{"compound": "(100)-oriented Hf3Sr4O10 surface", "space_group": "I4/mmm", "method": "r²SCAN", "surface energy [J/m2]": 1.2}
{"compound": "(121)-oriented ZnCuAgGeTe4 surface", "space_group": "I-4", "method": "r²SCAN+rVV10", "surface energy [J/m2]": 0.5}
{"compound": "(101)-oriented MoVTa surface", "space_group": "Imma", "method": "r²SCAN", "surface energy [J/m2]": 3.3}
{"compound": "SrV2O6", "space_group": "Pnma", "system": "(001) surface", "method": "r²SCAN+U", "surface energy [J/m2]": 0.5}
{"compound": "Sc3CoC4", "space_group": "Immm", "system": "(110) surface", "method": "r²SCAN", "surface energy [J/m2]": 1.9}
{"compound": "(010)-oriented AgKSe2 surface", "space_group": "Pmmm", "method": "r²SCAN+rVV10", "surface energy [J/m2]": 0.3}
{"compound": "(20-23)-oriented Sc4SbS3 surface", "space_group": "P63/mmc", "method": "r²SCAN", "surface energy [J/m2]": 0.9}
{"compound": "(01-14)-oriented Cu2OsSc3 surface", "space_group": "P-3m1", "method": "r²SCAN", "surface energy [J/m2]": 1.6}